Calculated properties

When the ligand transfer F* + TiCl4 → Cl* + TiFCl3, which hands Cl to a top Sc atom (originally bonded to 5 F; already with 2 Cl in place of as many F) on fivefold site of ScF3(100) (cell area 1.62 nm²) is calculated with HSE06-D3(BJ)//r2SCAN+rVV10 (remark: r2SCAN+rVV10 missed its lab check on barriers; a higher saddle may lie on the way; a lower path may exist; other bonds change too; the saddle covers only part of the step), the activation energy from the adsorbed state is 0.30 eV, the saddle-point energy relative to the separated reactants is -0.95 eV, the reverse activation energy from the adsorbed products is 0.00 eV and the overall barrier including desorption (largest rise from any state to a later one) is 0.94 eV.
When Be migration by the interstitial mechanism in ZrB2 in P6/mmm is calculated with RPBE on r2SCAN geometries (remark: not checked against measurements), the migration barrier within the (001) plane is 1.46 eV, the Em (3D) is 1.67 eV, the ΔE (true interstitial − most stable form, on a host atom's site) is 0.16 eV and the interstitial migration energy Em along a path that never takes a substitutional site is 1.30 eV.
When the band of the wag of CH2 bonded to C and N (mixed with the umbrella of CH3 bonded to C; 3 modes per cell) at the reacting site after the step O-H* + Hf(NEtMe)4 → O-Hf(NEtMe)3* + HNEtMe on Ge(100)-(2×1) with coadsorbed OH and H (one pair per dimer, all OH along one edge of the dimer row) (simulation cell of 1.3 nm²) is calculated with DFT (PBEsol) (remark: not checked against measurements; the product may have lower forms), the IIR per cell (E ⊥ surface) is 5.1 km/mol.
When an arsenic–titanium defect pair (As_Si–Ti_Si) in 4H-silicon carbide (most stable configuration of each charge state) is calculated with DD-r2SCAN (remark: not checked against measurements), the defect relaxation volume for q = 0 is 9.1 Å3, the strain derivative of the formation energy in charge state 0 under tensile biaxial strain in the (001) plane is -291 meV/%, the rate of change of the formation energy with uniaxial-stress tensile strain along [100], q = 0, lowest value over orientations is -132 meV/% and the strain derivative of the defect formation energy for uniaxial stress along [100] (tensile strain positive), charge state 0, maximum over defect orientations is -108 meV/%.
We ran r2SCAN meta-GGA on Ta on Al's site in wurtzite AlN in P63mc (net spin 0 μB at charge +2 and 1 μB at charge +1) and found that its mass-weighted lattice relaxation ΔQ between the +2 and +1 charge states is 1.94 amu^½ Å and its largest atomic displacement between the +2 and +1 charge states is 0.12 Å.
When interstitial Ni in InAlP2 in P-4m2 is calculated with HSE06 hybrid DFT, the r_min(Ni–P), charge state q = +1 is 2.40 Å and the r_min(Ni–P), charge state q = 0 is 2.27 Å.
When the reaction HF(g) → F(surface) + 1/2 H2(g) on F-covered (30.6 per nm²) rearranged C54-TiSi2(001), starting from the bare surface (cell area 1.57 nm²) is calculated with r2SCAN+rVV10 (remark: not checked against measurements; a rebuilt layer, which a real surface needn't reach), the coverage-averaged reaction energy, 0 → this coverage is -1.44 eV.
We ran RPBE//rev-vdW-DF2 on the reaction CHCHCHCHCHCH* → CHCHCHCHCHC* + H* on Pt(111) and found that its intrinsic activation energy of the surface step, from the adsorbed reactant is 0.83 eV.
When gaseous AsOI (name: iodooxoarsenic) is calculated with binary-encounter-Bethe (BEB) theory on Hartree-Fock orbitals with an ωB97M-V threshold (remark: not checked against measurements), the total electron-impact ionization cross section Q_ion(10 eV) is 0.0110 Å².
We ran DFT (PBEsol) on randomly placed F atoms on N sites in TiN (titanium nitride) in Fm-3m (24% of N sites, equivalent to 12.0 per 100 total lattice sites) and found that its typical dNN(F–F) is 2.51 Å, its typical nearest-neighbor distance from F to N is 2.82 Å, its typical nearest-neighbor distance from F to Ti is 2.15 Å, its typical dNN(N–N) is 2.97 Å, its typical nearest-neighbor distance from N to Ti is 1.99 Å and its typical dNN(Ti–Ti) is 2.76 Å.
We ran r2SCAN meta-GGA on an O atom (bonded to 2 Ga and 1 Zn; 2.53 Å from the defect) at interstitial H (charge -1; as H on metal; nearest metals Zn at 1.7 Å, Ga at 1.7 Å, Ga at 2.6 Å, Ga at 2.6 Å and Ga at 3.3 Å) in amorphous GaZnO_x (Ga/Zn = 5/1) (remark: not checked against measurements; a learned potential made the glass; usually not the lowest form at this charge; without the cell's charged background, about 0.2 eV higher per unit of positive charge; with the core hole its sign may differ) and found that its initial-state chemical shift of the O 1s binding energy from its mean in the defect-free film is 0.34 eV and its ΔEB(O 1s, initial state) with respect to the same site in the defect-free cell is 0.15 eV.
When a Zn atom (bonded to 4 O; 3.82 Å from the defect) at interstitial H (charge -1; as H on metal; nearest metals Zn at 1.6 Å, Zn at 1.6 Å, Zn at 2.8 Å, Zn at 2.9 Å and Zn at 3.2 Å) in amorphous GaZnO_x (Ga/Zn = 1/5) is calculated with LAK on r2SCAN geometries (remark: such values missed their lab check; a learned potential made the glass; usually not the lowest form at this charge; includes a lasting rearrangement of the glass), the ⁶⁷Zn quadrupole coupling constant (C_Q) is 19.1 MHz.
We ran rev-vdW-DF2 on the band of the Ge-Si stretch of SiH2 bonded to Cl and Ge (one mode per cell) at the reacting site after the step SiH2Cl2(g) → SiH2Cl* + Cl* (at two bonded surface atoms (bare Ge and bare Ge)) on Si(110) covered with hydrogen except at the reacting site (simulation cell of 1.3 nm²) (remark: the product may have lower forms) and found that its d_avg of the bonds involved in the stretching mode is 2.408 Å.
We ran PBEsol ΔSCF on r2SCAN+rVV10 geometries on an In atom (in C2H6In; bonded to 2 C, and to 2 O of the surface) of the adsorbed product of the step O-H* + InMe3 → O-InMe2* + CH4 on α-quartz SiO2(10-10) carrying 7.6 nm⁻² of vicinal silanols (surface concentration Γ = 0.76 nm⁻²) (remark: its lab check passed, but had no case like this; its calibration, in a metal, may not carry over; the product may have lower forms) and found that its EB(In 3d5/2) (adsorbate-free surface E_vac = 0, calibrated to one experimental line) is 450.53 eV.
When Ir on Zn's site in wurtzite ZnO in P63mc (in its lowest form at each charge) is calculated with HSE06 hybrid DFT (remark: not checked against measurements), the E(3+/2+) - E_VBM is 0.70 eV, the pressure dependence of the (+3/+2) level above EV, d(ET − EV)/dP is -40 meV/GPa and the pressure dependence of the (+3/+2) level depth below EC, d(EC − ET)/dP is 56 meV/GPa.
When the etch step (*N)2SiF2 + HF(g) + H2O(g) → (*N)SiF3 + *NH + H2O(g) (HF breaking the Si-N back bond, with H2O as the proton's relay; once the site has reacted with 1 HF; the site also has a dative bond to *NH2) on β-Si3N4(0001) with a NH2 coverage of 6.0 nm⁻² and a NH coverage of 6.0 nm⁻² (cell area 1.50 nm²) is calculated with HSE06-D3(BJ)//r2SCAN+rVV10 (remark: not checked against measurements; a proton is already shared or passed in the adsorbed state), the joint adsorption energy of both molecules prior to reaction, with negative values for bound states is -1.26 eV.